{"compound": "CuInP2S6-type CuGaP2S6 monolayer", "system": "relaxed from a polar start, dipole pointing up", "method": "r2SCAN meta-GGA", "remark": "the same calculation in r2SCAN+rVV10 missed its lab check; another form is lower than the polar one", "mobile-ion displacement above the layer middle [angstrom]": 1.360}
{"compound": "(101)-oriented alpha-cristobalite SiO2 with a silanol number of 4.9 OH/nm2 (all single silanols)", "system": "reaction O-AlMe(OiPr)* + H2O → O-AlMe(OH)* + iPrOH (co-reactant's ligand exchange; following O-H* + AlMe2(OiPr) → O-AlMe(OiPr)* + CH4; the grafted Al is bonded to one O and one OH of the surface), cell area 1.63 nm²", "method": "rev-vdW-DF2//r²SCAN+rVV10", "remark": "not checked against measurements; includes a rearrangement of the surface", "ΔE_ads of the pre-reaction complex (negative when bound) [eV]": -0.92}
{"compound": "the gas-phase abstraction GeCl2 + GeH3 → GeCl + GeH3Cl", "method": "PBE0-D3(BJ) on a saddle from the learned potential OrbMol-v2", "remark": "not checked against measurements; DFT didn't confirm this saddle", "doublet transition-state energy without ZPE, relative to the free reactants [kJ/mol]": -24.1}
{"compound": "amorphous Zn2SiO4", "system": "reaction Zn-O + CH3OH → Zn-OCH3 + H-O of one molecule with one Zn-O bond, at one 3.34 Å bond picked for a low transition state, with the attacked Zn bonded to 3 O, and the leaving O to 1 Si and 2 Zn at angles of 65°, 113° and 139° to the bond", "method": "PBE0-D3(BJ) on r²SCAN+rVV10 geometries", "remark": "a learned potential made the glass; the molecule splits at another bond first; the attacked bond doesn't fully break", "theoretical Γ-point band gap of the product supercell [eV]": 4.91}
{"compound": "the second intermediate in the aqueous cleavage of the Si-O bond of SiF-O at a corner of the prism Si6O9, on the edge between its two triangles, whose other corners bear H (a cluster model of SiO2) by water", "system": "3 further explicit waters, in pure water, associative path; at this point: adduct", "method": "ωB97M-V/SMD//B3LYP-D4", "Si-O Wiberg bond order (bond to the leaving group)": 0.64, "charge of the central Si in Knizia's intrinsic atomic orbital scheme [e]": 1.91, "q_IAO(leaving O) [e]": -1.01}
{"compound": "amorphous gallium zinc oxide with an atomic Ga:Zn ratio of 1:2", "system": "O atom (neighbours Ga at 1.78 Å (which has 4 O), Zn at 1.91 Å (4 O), Zn at 1.94 Å (5 O); 3.29 Å from the defect) at an O vacancy holding one H (charge -1; as H on metal; the missing O was bonded to 2 Ga and 1 Zn; nearest metals Zn at 1.8 Å, Ga at 1.9 Å, Ga at 2.1 Å, Zn at 2.7 Å and Ga at 3.4 Å)", "method": "r2SCAN meta-GGA", "remark": "not checked against measurements; a learned potential made the glass; metals trap two of the electrons, and in HSE06 such forms are almost never as stable as charge +1; without the cell's charged background, about 0.2 eV higher per unit of positive charge; with the core hole its sign may differ", "O 1s BE shift (initial state only) vs. mean O BE of the defect-free film [eV]": -0.52, "initial-state contribution to the O 1s binding energy shift, referenced to the same atom with no defect present [eV]": -0.59}
{"compound": "amorphous SiO2 with one added Ta atom", "system": "charge state 0, averaged over the lowest-energy site in each cell", "method": "r²SCAN+rVV10 on r²SCAN geometries", "remark": "not checked against measurements; a learned potential made the glass", "formation energy in the Ta-rich limit (bulk Ta reference) [eV]": 3.52, "insertion energy relative to an isolated Ta atom [eV]": -4.79}
{"compound": "monolayer AlS (GaSe type) on monolayer PtS2, antiparallel-stacked, AbC AccA", "system": "stacking sequence read from the bottom up, capital letters denote anions, lattice-matched by strain", "method": "optB86b-vdW", "remark": "not checked against measurements", "spacing of the atomic planes bounding the van der Waals gap [angstrom]": 3.012, "ΔV (top vacuum − bottom vacuum) [mV]": 240.0, "interlayer shear phonon frequency with the layers treated as rigid [1/cm]": 21.3, "interlayer breathing mode frequency in the rigid-layer approximation [1/cm]": 34.7}
{"compound": "BiSbTe3", "space_group": "P2/m", "system": "Ga on Bi's site, an ordered alloy", "method": "r²SCAN+rVV10 with HSE06 band edges", "remark": "a further charge may be stable; this method missed its lab check", "highest stable defect charge state [e]": 0.00}
{"compound": "Ru", "space_group": "Fm-3m", "system": "in shear on (111) along [1-10], other stresses relaxed", "method": "r2SCAN meta-GGA", "remark": "past the first instability in r2SCAN", "true stress in shear at 10.5% strain [GPa]": 16.5, "true stress in shear at 14% strain [GPa]": 21.3, "true stress in shear at 17.5% strain [GPa]": 24.8, "true stress in shear at 21% strain [GPa]": 26.6, "true stress in shear at 24.5% strain [GPa]": 25.8}
{"compound": "clean (0001) surface of cobalt", "system": "Ru atom (bonded to 6 C, and to 4 Co of the surface) of intact adsorbed RuCp2, 1.19 nm⁻² coverage", "method": "r²SCAN+rVV10", "remark": "partly dissociated, with a bond stretched by over 18%; at best metastable, as a reacted form is lower", "smallest bond length d(Ru–C) [angstrom]": 2.22, "length of the longest ruthenium–carbon bond [angstrom]": 2.28, "closest Ru–Co contact distance to the surface [angstrom]": 2.38, "longest adsorbate–surface Ru–Co bond [angstrom]": 3.08, "Δz above the uppermost heavy atom of the adsorbate-free surface [angstrom]": 2.0}
{"compound": "bare (110) surface of GaSb", "system": "etch step NF3(g) → F (on 1 Ga) + NF2 (on 1 Sb) (NF3 breaking its N-F bond), cell area 1.58 nm²", "method": "transition-state theory on RPBE//r²SCAN+rVV10", "remark": "not checked against measurements", "log base 10 of the number of barrier crossings per second per open site from the gas at 25 °C and 1 Torr": -3.8, "log base 10 of the number of barrier crossings per second per open site from the gas at 250 °C and 1 Torr": -1.0, "log base 10 of the number of barrier crossings per second per open site from the gas at 600 °C and 1 Torr": 0.7}
{"compound": "monoclinic (P21/c) Hf0.5Zr0.5O2 with Ge on 6.25% of the cation sites and Ce on 6.25% of the cation sites", "system": "stress-free, one quasi-random Hf14Zr14Ge2Ce2O64 cell", "method": "DFT-LDA", "⟨ε^S⟩, static relative permittivity": 19.5, "minimum principal value of the static relative permittivity tensor at fixed strain": 16.7, "second-largest principal static permittivity at constant strain": 19.7, "highest principal static relative permittivity at constant strain": 22.2}
{"compound": "hexagonal boron nitride", "system": "N vacancy defect neighboring a Mg dopant on a B site, at the measured lattice, charge 0, atom: Mg with 3 N at 1.90 to 2.29 Å and 2 B at 2.44 Å, part of the defect", "method": "r²SCAN ΔSCF", "remark": "such values missed their lab check, which had only other elements; the frozen core may make Mg's shifts 10 to 20% too large", "Mg 2p core-level binding energy shift relative to substitutional Mg on the B site in charge state -1 [eV]": 1.91, "Mg 2p BE shift due to initial-state effects, relative to the Mg-on-B defect at q = -1 [eV]": 1.96, "final-state relaxation contribution to the Mg 2p BE shift (reference: Mg on the B sublattice at charge -1) [eV]": -0.05}
{"compound": "F-terminated wurtzite ZnO(10-10) with 11.9 F/nm²", "system": "ligand transfer F* + Ga(NMe2)3 → NMe2* + GaF(NMe2)2, which hands NMe2 to a top Zn atom (originally bonded to 4 F and 1 O), 1.34 nm² supercell", "method": "r²SCAN+rVV10", "remark": "its electronic state is in doubt; the surface is metastable, as it has a lower form", "zero-point energy contribution to the activation energy from the adsorbed state [eV]": -0.04, "ZPVE correction to the saddle-point energy relative to isolated reactants [eV]": 0.03}
{"compound": "4H-SiC", "space_group": "P63mc", "system": "Mg on Si's site next to Sc on Si's site, 4H polytype, charge 0, spin 3/2, on the hexagonal site of Si and the quasi-cubic site of Si, about Cs symmetry, nucleus: C with 3 Si at 1.85 to 1.86 Å and 1 Mg at 2.11 Å, 3.29 Å from the atom with the most spin, mean of 2 alike", "method": "r²SCAN on HSE06 geometries", "remark": "the ground state is unsure", "N↑ − N↓ in the atom's Voronoi cell [electrons]": 0.380}